transition-state theory on r2SCAN+rVV10 predicts that the reaction [C5H6O2]H* + Ru(EtCp)2 → [C5H6O2]Ru(EtCp)* + EtCpH (Ru(EtCp)2 = bis(ethylcyclopentadienyl)ruthenium) at a full inhibitor layer of acetylacetone (enol) (bound by Hacac → C5H7O2* + ½ H2; 2.5 per nm²) on bare Ru(0001) (1.57 nm² cell, gas at 10 Pa) (remark: not checked against measurements; the product can fall back, so it assumes a further step that takes 1 s; with estimated vibrations) has a log10 of the net rate per site in s⁻¹, ignoring competing reactions (250 °C) of -18.8 and a log10 of the net rate per site in s⁻¹, ignoring competing reactions (350 °C) of -15.6.
transition-state theory on rev-vdW-DF2//r2SCAN+rVV10 gives the reaction Ru(EtCp)2 → C14H17Ru* + H* (by C-H scission; Ru(EtCp)2 = bis(ethylcyclopentadienyl)ruthenium) at a full inhibitor layer of (dimethylamino)trimethylsilane (bound by SiMe3(NMe2) → SiC5H14N* + ½ H2; 2.0 per nm²), less one molecule per cell, on bare Cu(100) (1.01 nm² cell, gas at 10 Pa) (remark: not checked against measurements; assumes that the H is carried off; crowded by its periodic images; with estimated vibrations) a log10 of the net rate per site in s⁻¹, ignoring competing reactions (150 °C) of -3.6, a log10 of the net rate per site in s⁻¹, ignoring competing reactions (250 °C) of -3.0 and a log10 of the net rate per site in s⁻¹, ignoring competing reactions (350 °C) of -2.6.
transition-state theory on ωB97M-V//r2SCAN+rVV10 predicts that the reaction SiMe3(NHSiMe3) → SiMe3* + NHSiMe3* (with one of the surface's OH pulled off it and onto the Si, so that the unit has no bond to the surface; SiMe3(NHSiMe3) = hexamethyldisilazane) on a-HfO<sub>2</sub> with an OH site density of 6.7 sites/nm² (1.19 nm² surface unit cell, gas-phase pressure of 10 Pa) (remark: r2SCAN+rVV10 missed its lab check on sticking probabilities; a product has no bond to the surface, and might desorb; one patch of a glass that a learned potential made; the product can fall back, so it assumes a further step that takes 1 s; with estimated vibrations) has a log10 of the net rate per site in s⁻¹, ignoring competing reactions (150 °C) of -6.9, a log10 of the net rate per site in s⁻¹, ignoring competing reactions (250 °C) of -8.7, a log10 of the net rate per site in s⁻¹, ignoring competing reactions (350 °C) of -10.0 and a log10 of the net rate per site in s⁻¹, ignoring competing reactions (450 °C) of -10.9.
transition-state theory on ωB97M-V//r2SCAN+rVV10 gives the reaction O-H* + Ru(tmm)(CO)3 → O-Ru(CO)3(tmm·H)* (Ru(tmm)(CO)3 = tricarbonyl(trimethylenemethane)ruthenium) at a full inhibitor layer of (dimethylamino)dimethyl(3,3,3-trifluoropropyl)silane (bound by SiMe2(C2H4CF3)(NMe2) + H* → SiC5H10F3* + C2H7N; 2.1 per nm²) on a-SiO<sub>2</sub> with an OH site density of 4.1 sites/nm² (1.45 nm² surface unit cell, gas-phase pressure of 10 Pa) (remark: not checked against measurements; from a constrained structure, not a true saddle; one patch of a glass that a learned potential made; the product can fall back, so it assumes a further step that takes 1 s; the slab has a lower form; with estimated vibrations) a log10 of the net rate per site in s⁻¹, ignoring competing reactions (150 °C) of -13.8, a log10 of the net rate per site in s⁻¹, ignoring competing reactions (250 °C) of -13.9 and a log10 of the net rate per site in s⁻¹, ignoring competing reactions (350 °C) of -14.0.
transition-state theory on r2SCAN+rVV10 predicts that the reaction C2H5* → C2H4 + H* at a full inhibitor layer of iodoethane (bound by EtI → C2H5* + I*; 2.6 per nm²) on clean Mo(110) (supercell area of 1.54 nm²) (remark: this method missed its lab check on layers' densities and losses; the loss may only thin the layer) has a log10 of the net rate per site in s⁻¹, ignoring competing reactions (150 °C) of 3.1, a log10 of the net rate per site in s⁻¹, ignoring competing reactions (250 °C) of 5.8, a log10 of the net rate per site in s⁻¹, ignoring competing reactions (350 °C) of 7.6 and a log10 of the net rate per site in s⁻¹, ignoring competing reactions (450 °C) of 8.9.
transition-state theory on rev-vdW-DF2//r2SCAN+rVV10 predicts that the reaction RuCpEt(CO)2 → Ru(C5H5)Et(CO)* + CO* (RuCpEt(CO)2 = dicarbonyl(cyclopentadienyl)(ethyl)ruthenium) at a full inhibitor layer of aniline (bound by aniline → C6H6N* + ½ H2; 4.5 per nm²) on bare TiN(100) (1.78 nm² cell, gas at 10 Pa) (remark: not checked against measurements; from a constrained structure, not a true saddle; the final products' energy is unknown; with estimated vibrations) has a log10 of the net rate per site in s⁻¹, ignoring competing reactions (150 °C) of -44.7, a log10 of the net rate per site in s⁻¹, ignoring competing reactions (250 °C) of -36.5 and a log10 of the net rate per site in s⁻¹, ignoring competing reactions (350 °C) of -31.0.
transition-state theory on rev-vdW-DF2//r2SCAN+rVV10 gives the reaction Hf(MeCp)2Me2 → C14H19Hf* + H* (by C-H scission; Hf(MeCp)2Me2 = dimethylbis(methylcyclopentadienyl)hafnium) at a full inhibitor layer of acetylacetone (enol) (bound by Hacac → C5H7O2* + ½ H2; 2.7 per nm²) on clean W(110) (1.48 nm² surface unit cell, gas-phase pressure of 10 Pa) (remark: not checked against measurements; a product has no bond to the surface, and might desorb; assumes that the H is carried off; with estimated vibrations) a log10 of the net rate per site in s⁻¹, ignoring competing reactions (150 °C) of -18.1, a log10 of the net rate per site in s⁻¹, ignoring competing reactions (250 °C) of -15.3 and a log10 of the net rate per site in s⁻¹, ignoring competing reactions (350 °C) of -13.3.
transition-state theory on rev-vdW-DF2//r2SCAN+rVV10 predicts that the reaction MoCl5 → MoCl4* + Cl* at a full inhibitor layer of butylphosphonic acid (bound by BuPO3H2 + OH* → PC4H10O3* + H2O; 3.4 per nm²) on amorphous MoO3 with 4.1 OH per nm² (a model of molybdenum's native oxide) (1.46 nm² cell, gas at 10 Pa) (remark: not checked against measurements; a lower path may exist; a product has no bond to the surface, and might desorb; a structure isn't fully relaxed; a surface atom is drawn up, over an unknown barrier; from a constrained structure, not a true saddle; may be too low, as electrons probably enter the slab's coarsely sampled conduction band; one patch of a glass that a learned potential made; the product can fall back, so it assumes a further step that takes 1 s; with estimated vibrations) has a log10 of the net rate per site in s⁻¹, ignoring competing reactions (250 °C) of 0.0, a log10 of the net rate per site in s⁻¹, ignoring competing reactions (400 °C) of -2.8 and a log10 of the net rate per site in s⁻¹, ignoring competing reactions (550 °C) of -4.8.